When TiNb2C2 in C2/c is calculated with DFT-PBEsol, the N(E) within ~0.4 eV of E_F is 0.512 states/eV per atom. When a neutral scandium-on-tantalum antisite defect in Sc3TaCo4 in P4/mmm (32 atoms per supercell) is calculated with DFT-PBEsol, the N(E) within ~0.4 eV of E_F is 0.660 states/eV per atom, the spin polarization near the Fermi level is 13.48 %, the total spin magnetic moment of the cell is 5.865 μ_B and the maximum site-projected spin moment is 0.546 μ_B. When Ti2WMoC3 in P1 is calculated with HISS, the N(E) within ~0.4 eV of E_F is 0.265 states/eV per atom. We ran r2SCAN+rVV10 on a neutral silicon-on-ruthenium antisite defect in RuCo3Ge3Si in R3 (32 atoms per supercell) and found that its N(E) within ~0.4 eV of E_F is 0.410 states/eV per atom, its spin polarization near the Fermi level is -5.50 %, its total spin magnetic moment of the cell is 5.122 μ_B and its maximum site-projected spin moment is 1.077 μ_B. We ran rev-vdW-DF2 on a neutral selenium vacancy defect in La2PtSe in P6_3/mmc (32 atoms per supercell) and found that its N(E) within ~0.4 eV of E_F is 0.726 states/eV per atom. We ran DFT-HSE06 on V substituting for Ti in TiMo2Si2C5 in R3m (1 in 4) and found that its N(E) within ~0.4 eV of E_F is 0.280 states/eV per atom. We ran DFT-HSE06 on LuB2C in Pbam and found that its N(E) within ~0.4 eV of E_F is 0.145 states/eV per atom. We ran r2SCAN+D3(BJ)-ATM+SOC on gold substituting for tungsten in β-tungsten diphosphide (25% Au doping) and found that its N(E) within ~0.4 eV of E_F is 0.307 states/eV per atom. We ran r2SCAN+SOC on Y2Co4GaGe3 in C222 and found that its N(E) within ~0.4 eV of E_F is 0.738 states/eV per atom. When Mg2Ir5B2As in P4/mbm is calculated with DFT-HSE06, the N(E) within ~0.4 eV of E_F is 0.192 states/eV per atom. When Zr3NbSi4C8 in Pm is calculated with AM05, the N(E) within ~0.4 eV of E_F is 0.228 states/eV per atom. When a neutral cobalt vacancy defect in Co2AuS4 in I4_1/amd (28 atoms per supercell) is calculated with optB88-vdW, the N(E) within ~0.4 eV of E_F is 0.559 states/eV per atom. We ran DFT (LDA) on zirconium substituting for scandium in ScPdNi4 in F-43m (substituted fraction x = 1/4) and found that its N(E) within ~0.4 eV of E_F is 1.245 states/eV per atom. We ran HISS on Y5SiSe5 in C2/m and found that its N(E) within ~0.4 eV of E_F is 0.184 states/eV per atom. We ran vdW-DF2 on Ti3TaNb2GeSi2 in Amm2 and found that its N(E) within ~0.4 eV of E_F is 0.827 states/eV per atom and its energy of mixing ΔE_mix (reference states: Ti3Nb3GeSi2 and Ti3Ta3GeSi2, both in space group P-62m) is -0.302 meV per atom. We ran r2SCAN+SOC on tungsten substituting for titanium in TiNb5 in C2/m (substituted fraction x = 1/4) and found that its N(E) within ~0.4 eV of E_F is 1.358 states/eV per atom.